trigonal Ta2C (01-11) on top of cubic ScPt3 (110), fit 2; r²SCAN+rVV10; work of separation W_sep 4.70 J/m²; minimum interfacial distance 2.10 Å; Φ(Ta2C) − Φ(ScPt3) -0.275 eV